First-principles data

(Mg, W) co-doped SrTiO<sub>3</sub> perovskite (1 Mg and 1 W on Ti sites per 4 f.u.), lowest arrangement found, stress-free, space group P-1 | r²SCAN+rVV10 (remark: not checked against measurements; its symmetry isn't settled) | mean bond length of W 1.912 Å | shortest bond of W 1.896 Å | effective coordination number of W 6 | largest displacement of W from its ideal site 0.00 Å | largest displacement of O from its ideal site 0.31 Å